Simulation summary

When Ba3Mg5ZnSb6 in P31m is calculated with HSE06 (remark: doubtful: it includes the strain energy of another functional's geometry), the alloy formation enthalpy from the P-3m1 parent compounds BaZn2Sb2 and BaMg2Sb2 is 3.412 meV/atom.